First-principles data

crystal & symmetry & case & theory & remark & result \\
\hline
Cd$_2$BaRb$_2$S$_4$ & No. 12 & - & HSE06 hybrid DFT & - & average distance from S to the nearest atom 2.552 Å \\
Pd2Ag7 & P-31m & Mg substituting for Ag (next to 10 Ag and 2 Pd), 1 in 21 & r2SCAN+D3(BJ)-ATM+SOC & doubtful & average DOS within approximately ±0.4 eV of the Fermi level 0.364 states/eV per atom \\
Al$_2$Ga$_2$N$_3$P & No. 35 & - & DFT (PBEsol) & - & a-axis length 6.616 Å; lattice parameter b 6.702 Å; lattice parameter c 4.677 Å \\
Mg2BeCdS4 & R3m & neutral Mg-on-Be antisite (site 1 of 2), 64-atom cell & DD-r2SCANH & - & calculated max. energy gap near E$_F$ 4.038 eV; calculated energy separation between the highest filled and lowest empty states 4.038 eV \\
Ti$_5$NbO$_{12}$ & No. 12 & V$_{\mathrm{O}}^{0}$ defect (site 1 of 5), supercell size: 36 atoms & HSE06 hybrid DFT & - & average DOS within approximately ±0.4 eV of the Fermi level 0.166 states/eV per atom \\
InAu$_4$Pd & No. 12 & (100) surface, film 17.4 angstroms in thickness & PET-MAD-S 1.6 (machine-learned potential) & - & surface energy 1.05 J m⁻² \\
ordered PdTeSe$_{0.5}$S$_{0.5}$ & - & Br$_{\mathrm{Se}}$ defect in a sheet, substitution level 1/4 & HSE06+D3(BJ) & doubtful & vacuum work function 6.19 eV \\
SrRhAs & P63/mmc & - & HISS & - & average DOS within approximately ±0.4 eV of the Fermi level 0.688 states/eV per atom \\